Simulation summary

| formula | system | method | remark | result |
|---|---|---|---|---|
| aqueous conversion of [Sc(HO2)2(H2O)4]⁺ (distorted dodecahedral, singlet, ligand bound by 2 O and 2 OH, protonated at coordinated O ×2) to [Sc(HO2)2(H2O)3]⁺ (pentagonal bipyramidal, singlet, ligand bound by 2 O and 2 OH, protonated at coordinated O ×2) | balanced by liquid water; ligand, in any protonation state: peroxide | LC-ωPBE-D3(BJ)/SMD//B3LYP-D4 with no outer waters | not checked against measurements | standard free energy change ΔG° at 25 °C 0.8 kJ/mol |
| Si0.5Ge0.5(100)-(2×1), with one H on each dimer atom | Mo(CO)6 adsorbed, 1.22 nm² cell, gas at 10 Pa | transition-state theory on r2SCAN+rVV10 | not checked against measurements; one random arrangement of the alloy | lg θeq for molecular adsorption at 250 °C, with no reactions considered -9.4 |
| substrate-free ZrO2 film 6 cation layers thick, cut parallel to the (100) plane of the non-polar Pbcn crystal | top and bottom surfaces each with 2 H2O added per 29 Å², Miller indices of the 5.0 × 5.6 × 5.2 Å cell | LDA on r2SCAN+rVV10 geometries | not checked against measurements; the Pbcn crystal isn't quite a minimum; sensitive to the arrangement of H | absolute vacuum-level difference between the two surfaces 0.00 eV |
| dissociation of adsorbed SiCl3 into adsorbed SiCl2 and Cl on the Ni/Si-terminated NiSi(111) surface | - | harmonic transition-state theory on r2SCAN+rVV10//rev-vdW-DF2 | the same calculation in rev-vdW-DF2 missed its lab check on barriers | log10 of the forward rate constant in s⁻¹ at 200 °C 11.0; log10 of the forward rate constant in s⁻¹ at 300 °C 11.3; log10 of the forward rate constant in s⁻¹ at 400 °C 11.5; lg(k_rev/s⁻¹) at 300 °C, site-normalised, unit coverages 5.0 |